[PBE] ordered ZnSe₀.₂₅S₀.₇₅ in P-43m, #215: static dielectric constant ε0 = 9.8